{"formula": "Cs2RbInF4", "sg": "P2/m", "xc": "PET-MAD-S 1.6+D3(BJ) (machine-learned potential)", "volume [Å3/atom]": 23.8}
{"formula": "MgZrIrRh", "sg": "F-43m", "xc": "DFT-r2SCAN", "min. optical phonon freq. at Γ (imag. as negative) [1/cm]": 156.4, "λ": 0.052, "electronic mean free path at room temperature [nm]": 47.49}
{"formula": "Mg2Sn3", "sg": "R-3m", "xc": "PET-OMat-S (machine-learned potential)", "enthalpy of formation [eV per atom]": -0.06}
{"formula": "Ba2Sc2Ag2S4TeSe", "sg": "Amm2", "xc": "DFT-r2SCAN", "enthalpy of formation [eV per atom]": -1.63}